First-principles data

According to r2SCAN+rVV10, the reaction Mo(cht)(CO)3 → MoC10H8O3* (in which its C bonds to the surface's N; Mo(cht)(CO)3 = tricarbonyl(cycloheptatriene)molybdenum) on bare cubic TaN(100), distorted (1.54 nm² cell) (remark: a structure isn't fully relaxed; the ideal slab's distortion is peculiar to this cell) has a C-N distance at the transition state (a bond that the reaction forms) of 1.82 Å and a lower bound on the transition state's imaginary frequency of 496 cm-1.